DFT results

BH2OC(CH3)(CHC(CH3)(O)) adsorbed on the Ru(10-15) surface by detailed balance with unit sticking on optB88-vdW//rev-vdW-DF2 (remark: the same calculation in rev-vdW-DF2 missed its lab check on binding energies) → log10 of the desorption rate constant in s⁻¹ (200 °C) -12.7, log10 of the desorption rate constant in s⁻¹ (300 °C) -7.1, log10 of the desorption rate constant in s⁻¹ (400 °C) -3.3
MoOI/Mo(321) by detailed balance with unit sticking on optB88-vdW//rev-vdW-DF2 (remark: the same calculation in rev-vdW-DF2 missed its lab check on binding energies) → log10 of the desorption rate constant in s⁻¹ (200 °C) -59.0, log10 of the desorption rate constant in s⁻¹ (300 °C) -45.5, log10 of the desorption rate constant in s⁻¹ (400 °C) -36.1
cyclo[CH(SiH3)CHCHCHCH] adsorbed on Si/Ti-terminated C54-TiSi2(131) (axes a < b < c) by detailed balance with unit sticking on optB88-vdW//rev-vdW-DF2 (remark: the same calculation in rev-vdW-DF2 missed its lab check on binding energies) → log10 of the desorption rate constant in s⁻¹ (200 °C) -4.0, log10 of the desorption rate constant in s⁻¹ (300 °C) 0.1, log10 of the desorption rate constant in s⁻¹ (400 °C) 2.9
cyclo[CH2CH2CH2CH2CHCH]/tetragonal MoSi2(112) (Si-terminated) by detailed balance with unit sticking on optB88-vdW//rev-vdW-DF2 (remark: the same calculation in rev-vdW-DF2 missed its lab check on binding energies) → log10 of the desorption rate constant in s⁻¹ (200 °C) 4.9, log10 of the desorption rate constant in s⁻¹ (300 °C) 7.1, log10 of the desorption rate constant in s⁻¹ (400 °C) 8.7
C2H4/Ir(211) by detailed balance with unit sticking on r²SCAN+rVV10//rev-vdW-DF2 (remark: the same calculation in rev-vdW-DF2 missed its lab check on binding energies) → log10 of the desorption rate constant in s⁻¹ (200 °C) -7.0, log10 of the desorption rate constant in s⁻¹ (300 °C) -2.9, log10 of the desorption rate constant in s⁻¹ (400 °C) -0.1